First-principles data

Compound & Method & Remark & n-type SBH [eV] & p-type SBH [eV] \\
\hline
P-6m2 MoC(10-11) on R-3m Ca2PI(0001) & r²SCAN+rVV10 with HSE06 band edges & this method failed a lab check: a barrier's change between two metals on one substrate & 0.615 & 1.71 \\
cubic RuAl(100)/rhombohedral BaTiO$_3$(11-20) & r²SCAN+rVV10 with HSE06 band edges & this method failed a lab check: a barrier's change between two metals on one substrate & 0.314 & 3.35 \\
body-centered cubic Nb(110)/tetragonal Ga$_2$AsP(100) [zincblende (110)] & r²SCAN+rVV10 with HSE06 band edges & this method failed a lab check: a barrier's change between two metals on one substrate & 0.844 & 0.915 \\
Im-3m Nb(110) on C2/m Al2O3(100) & r²SCAN+rVV10 with HSE06 band edges & this method failed a lab check: a barrier's change between two metals on one substrate & 1.73 & 4.91 \\